Simulation summary

When trigonal NaLu2AuO4 [P-3m1, trigonal] is calculated with DFT-r2SCAN, the enthalpy of formation is -2.73 eV atom⁻¹.
When ZnTi1.5O4 (alloy, spinel, Fd-3m) is measured, the density is 4.52 g/cm³ (X-ray density). When monoclinic Zn2Ti3O8 [C2/m, monoclinic] is calculated with DFT-r2SCAN, the crystallographic density Dx is 4.63 g/cm3, the formation energy ΔEcp relative to the most competing phases is 47 meV atom⁻¹ and the cohesion energy is 5.83 eV atom⁻¹.
When trigonal Bi2Cd2S3I4 [P-3m1, trigonal] is calculated with r²SCAN+D4, the hole effective mass in the lightest direction is 1.39 mₑ, the separation ΔE between the top valence band and the next lower band at the hole band edge is 0.00 eV and the mean in-plane effective mass of electrons me* is 0.17 mₑ.
When tetragonal hafnium monohydride (HfH) [P42/mmc, tetragonal] is calculated with DFT-PBEsol, the ω_log is 12.6 meV and the λep⟨(ħω)²⟩ is 290 meV².
When MgF2 (P42/mnm) is measured, the cohesive energy is 1471 kJ/mol (atomization energy of the solid, per formula unit). When MgF2 (sellaite, P42/mnm) is measured, the density is 3.15 g/cm³ (given as specific gravity). When trigonal magnesium fluoride (MgF2) [P-31m, trigonal] is calculated with DFT-r2SCAN, the crystallographic density Dx is 3.23 g/cm3, the formation energy ΔEcp relative to the most competing phases is 40 meV atom⁻¹ and the cohesion energy is 4.95 eV atom⁻¹.
When CaLaReH6 [F-43m] (temperature: 300, bands: hse06, carriers: holes, doping: 19) is calculated with phonons at Γ and the response to a field (r²SCAN), the relative permittivity εr (static, AMSET input) is 16.9 and the effective polar phonon energy is 29 meV.
When PbSb2O4 [C2/m] is calculated with r²SCAN+rVV10, the effective hole mass mh* along the direction of largest mass is 3.51 mₑ, the separation ΔE between the top valence band and the next lower band at the hole band edge is 0.22 eV, the smallest vertical gap to the next band up among states near the conduction band edge is 0.24 eV and the minimum energy spacing between the highest and second-highest valence bands near the band edge is 0.02 eV.
When monoclinic Ga2HTe2Cl [Cm, monoclinic] is calculated with rev-vdW-DF2, the enthalpy of formation is -0.43 eV atom⁻¹.
We ran DFT-r2SCAN on CsLaW2O8 [P-3m1] and found that its V/N is 23.0 Å3/atom.
We ran DFT-r2SCAN on CrAsO4 [Cmmm] and found that its effective hole mass mh* along the direction of largest mass is 3.22 mₑ, its separation ΔE between the top valence band and the next lower band at the hole band edge is 0.71 eV, its smallest vertical gap to the next band up among states near the conduction band edge is 1.33 eV and its minimum energy spacing between the highest and second-highest valence bands near the band edge is 0.53 eV.
We ran r²SCAN, of the electrons alone, at long wavelengths on trigonal lithium strontium orthosilicate (Li2SrSiO4) [P3121, trigonal] and found that its real part of the refractive index is 1.681 and its optical anisotropy Δn is 0.005.
We ran r²SCAN+rVV10 on orthorhombic InGa2AlSb4 [Pmn21, orthorhombic] and found that its net magnetic moment μ is 0.00 Bohr magnetons per atom.
We ran r²SCAN+rVV10 on cubic LiZrPdTl [F-43m, cubic] and found that its calculated bandgap energy is 0.64 eV.
When rhombohedral ScHCl [R-3m, rhombohedral] is calculated with r²SCAN+rVV10, the calculated bandgap energy is 0.00 eV.
When tetragonal Ba2ZnF6 [I4/mmm, tetragonal] is calculated with r²SCAN+rVV10, the V/N is 14.8 Å3/atom.
We ran DFT-r2SCAN on tetragonal La2ScIn [P4/mmm, tetragonal] and found that its enthalpy of formation is -0.32 eV atom⁻¹.